Calculated properties

Formula, Symmetry, Functional, Average volume per atom [Å³/atom]
TaCd3, Pm-3m, PET-OMat-S (machine-learned potential), 19.9